Compound  Space group  System  Functional  Remark  E_surf [J/m2]
calcium aluminum fluoride Ca2AlF8  C2/m  (100) surface, 4.4 Å thick  WC  doubtful: it includes the strain energy of another functional's geometry  0.6
YZnGa3  I4mm  (100) surface, 6.2 Å film  LDA  doubtful: it includes the strain energy of another functional's geometry  1.1
Pt-Ag-Bi compound PtAgBi2  P-3m1  (10-10) surface, 11.5 Å thick  BLYP  doubtful: it includes the strain energy of another functional's geometry  0.3
YSc2N3  Cmcm  (100) surface, 5.7 Å film  r²SCAN  -  1.7
V-Pd compound V4Pd  Fmmm  (010) surface, 4.2 Å thick  MEAM (force field)  -  2.5
PdAuAg  C2  (100) surface, 6.9 Å film  HSE06  doubtful: it includes the strain energy of another functional's geometry  1.0
zirconium cobalt germanide Zr3CoGe2  Pnma  (100) surface, 10.6 Å thick  PBEsol  -  1.8
nickel telluride Ni8Te  I4/mmm  (001) surface, 5.4 Å thick  PBEsol  -  2.0
scandium tantalate (100) surface  Pmn2_1  7.8 Å thick  MACE-MPA-0 (machine-learned potential)  -  0.5
Mg3ZrCu4  R-3m  (10-10) surface, 6.4 Å film  PBEsol  -  1.5
Sr8N4O (001) surface  F-43m  5.4 Å thick  r²SCAN  -  0.4
vacancy-ordered double perovskite rubidium hexachlorozirconate (111) surface  -  17.5 Å thick  r2SCAN+rVV10  -  0.2
Y-Pd-Ag compound Y4Pd2Ag  R-3m  (10-11) surface, 4.2 Å thick  PBEsol  -  1.1
Ca3FeN3  Cmcm  (001) surface, 7.4 Å film  r²SCAN  doubtful: it includes the strain energy of another functional's geometry  0.9
ordered Ga0.2Al0.8N (100) surface  I-4  13.9 Å thick  PBEsol  -  4.1
Co-Ni-Al compound Co2NiAl3  P4/mmm  (110) surface, 8.0 Å thick  r2SCAN+rVV10  -  2.4
CsCl-type LaAg (110) surface  -  10.6 Å thick  HSE06  doubtful: it includes the strain energy of another functional's geometry  0.8
RhIn2  Fm-3m  (111) surface, 10.9 Å film  HSE06  doubtful: it includes the strain energy of another functional's geometry  0.9
Mo-Ir-Al compound MoIr3Al2  P4/mmm  (110) surface, 4.1 Å thick  MACE-MPA-0 (machine-learned potential)  -  2.5
Y2HfN3  I4/mmm  (110) surface, 9.5 Å film  rev-vdW-DF2  doubtful: it includes the strain energy of another functional's geometry  1.3
tantalum ruthenium germanide TaRuGe  P-6m2  (11-20) surface, 10.6 Å thick  WC  doubtful: it includes the strain energy of another functional's geometry  2.5
ordered In0.4Al0.6P (100) surface  C2  4.4 Å thick  PBEsol  -  1.3
InAl2NP2 (100) surface  Imm2  5.6 Å thick  SevenNet-0 (machine-learned potential)  -  0.7
Ir-Ni compound Ir4Ni  I4/m  (100) surface, 6.0 Å thick  HSE06  doubtful: it includes the strain energy of another functional's geometry  3.5
ordered In0.5Al0.5Se (001) surface  C2/c  22.1 Å thick  PBEsol  -  0.5
Ba-Au-Cu compound Ba3Au4Cu2  C2/m  (010) surface, 4.6 Å thick  MACE-MPA-0 (machine-learned potential)  -  0.6
Ti-Sn compound Ti5Sn  Cmmm  (100) surface, 6.0 Å thick  PBEsol  -  1.9
Sr4BiTe2Br (100) surface  I4/mmm  6.6 Å thick  HSE06  -  0.3
Ag-Sn compound AgSn  I4/m  (110) surface, 15.0 Å thick  HSE12s  doubtful: it includes the strain energy of another functional's geometry  0.4
strontium peroxide (100) surface  Immm  6.3 Å thick  r²SCAN  -  0.9
nickel oxide Ni5O8  C2/m  (100) surface, 13.5 Å thick  vdW-DF2  not the ground state; doubtful: it includes the strain energy of another functional's geometry  0.8
Zn2GeTe4 (101) surface  I-42m  16.0 Å thick  HSEsol  doubtful: it includes the strain energy of another functional's geometry  0.3